a free-standing (0001) film of 7 cation layers cut from wurtzite (P63mc) GaN, 2×2 cell, with 3 × (OH⁻ added on the positive face and H⁺ added on the negative face), doped with 1 Sc for Ga per 35 Å² cell, dopants in the outermost cation layer at the polarization's positive face / one-shot HSE06 on r2SCAN+rVV10 orbitals and geometries (remark: the same calculation in r2SCAN+rVV10 missed its lab check) / E_seg, energy with the dopants at the segregated site minus that with them at the film center: -2.082 eV per Sc
6-cation-layer free-standing (10-10) slab of hexagonal wurtzite AlN (P63mc), bare 3×2 supercell of 92 Å² with 1 Sc substituting for Al, dopants in the surface cation layer / LDA on r2SCAN+rVV10 geometries (remark: the same calculation in r2SCAN+rVV10 missed its lab check) / E_seg, energy with the dopants at the segregated site minus that with them at the film center: -1.008 eV per Sc
m-Hf0.5Zr0.5O2 (001) slab in vacuum (P21/c, 6 cation layers), Hf and Zr planes in alternation, 2×1 cell, bare slab, 2 Sc substituted for Hf and 1 O vacancy per 53 Å² cell, dopants in the next-to-surface cation layer of the pre-doping lower-vacuum-level face / one-shot HSE06 on r2SCAN+rVV10 orbitals and geometries (remark: the same calculation in r2SCAN+rVV10 missed its lab check) / E_seg, energy with the dopants at the segregated site minus that with them at the film center: -0.197 eV per Sc